DFT results

When Mo10Re3Al (space group P4/mmm) is calculated with r²SCAN, the minimum plasma frequency over all directions is 2.73 eV, the largest plasma energy ħω_p along any direction is 4.80 eV, the Drude plasma frequency for E ∥ a is 4.80 eV, the plasma frequency for light polarized along b is 4.80 eV, the c-axis plasma frequency is 2.73 eV and the rms electron velocity at the Fermi level is 4.13 10⁵ m/s.
We ran r²SCAN on La₂BiO₂ (space group I4/mmm) and found that its minimum plasma frequency over all directions is 0.17 eV, its largest plasma energy ħω_p along any direction is 5.07 eV, its Drude plasma frequency for E ∥ a is 5.07 eV, its plasma frequency for light polarized along b is 5.07 eV, its c-axis plasma frequency is 0.17 eV and its rms electron velocity at the Fermi level is 10.05 10⁵ m/s.
When SrNi₂Ge (space group P6₃/mmc) is calculated with GGA-PBEsol, the minimum plasma frequency over all directions is 1.79 eV, the largest plasma energy ħω_p along any direction is 6.37 eV, the rms electron velocity at the Fermi level is 5.89 10⁵ m/s, the ρ0λ is 10.7 10⁻¹⁶ Ω m², the best-axis resistivity scaling figure of merit ρ0 × λ is 7.5 10⁻¹⁶ Ω m² and the resistivity times electron mean free path along the axis where the product is largest is 72.1 10⁻¹⁶ Ω m².
When AlTi₄Si₂N₈ (space group R3m) is calculated with r²SCAN, the minimum plasma frequency over all directions is 0.06 eV, the largest plasma energy ħω_p along any direction is 4.46 eV, the Drude plasma frequency for E ∥ a is 4.46 eV, the plasma frequency for light polarized along b is 4.46 eV, the c-axis plasma frequency is 0.06 eV and the rms electron velocity at the Fermi level is 4.94 10⁵ m/s.
We ran GGA-PBEsol on Lu₅Co₃ (space group P4/ncc) and found that its minimum plasma frequency over all directions is 1.63 eV, its largest plasma energy ħω_p along any direction is 1.76 eV, its rms electron velocity at the Fermi level is 1.71 10⁵ m/s, its ρ0λ is 32.4 10⁻¹⁶ Ω m², its best-axis resistivity scaling figure of merit ρ0 × λ is 30.1 10⁻¹⁶ Ω m² and its resistivity times electron mean free path along the axis where the product is largest is 33.7 10⁻¹⁶ Ω m².
When Sc₃P₂S (space group P6₃/mmc) is calculated with r²SCAN, the minimum plasma frequency over all directions is 1.38 eV, the largest plasma energy ħω_p along any direction is 4.10 eV, the Drude plasma frequency for E ∥ a is 4.10 eV, the plasma frequency for light polarized along b is 4.10 eV, the c-axis plasma frequency is 1.38 eV and the rms electron velocity at the Fermi level is 5.89 10⁵ m/s.
We ran GGA-PBEsol on YNi2CuBe2 (space group Cmmm) and found that its minimum plasma frequency over all directions is 3.74 eV, its largest plasma energy ħω_p along any direction is 7.36 eV, its Drude plasma frequency for E ∥ a is 3.74 eV, its plasma frequency for light polarized along b is 3.80 eV, its c-axis plasma frequency is 7.36 eV and its rms electron velocity at the Fermi level is 5.27 10⁵ m/s.
When Mg₁₅Ti₂O₁₄NF₄ (space group P3̄m1) is calculated with r²SCAN, the minimum plasma frequency over all directions is 0.00 eV, the largest plasma energy ħω_p along any direction is 2.51 eV, the Drude plasma frequency for E ∥ a is 2.51 eV, the plasma frequency for light polarized along b is 2.51 eV, the c-axis plasma frequency is 0.00 eV and the rms electron velocity at the Fermi level is 6.19 10⁵ m/s.